First-principles data

MgZrAs$_2$Se$_6$ [Pm, no. 6]; r²SCAN+rVV10; theoretical density 5.07 g cm⁻³; formation energy ΔE$_{cp}$ relative to the most competing phases 49 meV/atom; cohesive energy E$_c$ 3.80 eV atom⁻¹
MnPdPt [P4/mmm, no. 123]; r2SCAN; theoretical density 13.33 g cm⁻³; formation energy ΔE$_{cp}$ relative to the most competing phases -1 meV/atom; cohesive energy E$_c$ 4.87 eV atom⁻¹; density of states at the Fermi energy 0.61 per eV per atom
SeO [C2, no. 5]; r²SCAN+rVV10; theoretical density 4.49 g cm⁻³; formation energy ΔE$_{cp}$ relative to the most competing phases 21 meV/atom; cohesive energy E$_c$ 3.32 eV atom⁻¹
ZrNb$_2$O$_5$ [C2/m, no. 12]; r2SCAN; theoretical density 5.81 g cm⁻³; formation energy ΔE$_{cp}$ relative to the most competing phases 204 meV/atom; cohesive energy E$_c$ 6.91 eV atom⁻¹
Co5Ni3 [Pn-3m]; r2SCAN; theoretical density 9.00 g cm⁻³; formation energy ΔE$_{cp}$ relative to the most competing phases 59 meV/atom; cohesive energy E$_c$ 4.66 eV atom⁻¹; density of states at the Fermi energy 0.97 per eV per atom
NbO(SeO$_3$)F [Pca2$_1$, no. 29]; r²SCAN+rVV10; theoretical density 4.36 g cm⁻³; formation energy ΔE$_{cp}$ relative to the most competing phases -14 meV/atom; cohesive energy E$_c$ 5.22 eV atom⁻¹
Sr$_4$SnO$_5$ [Cm, no. 8]; r2SCAN; theoretical density 5.30 g cm⁻³; formation energy ΔE$_{cp}$ relative to the most competing phases 48 meV/atom; cohesive energy E$_c$ 5.13 eV atom⁻¹
PdGa2O5 [C2/m]; r2SCAN; theoretical density 5.99 g cm⁻³; formation energy ΔE$_{cp}$ relative to the most competing phases 57 meV/atom; cohesive energy E$_c$ 4.41 eV atom⁻¹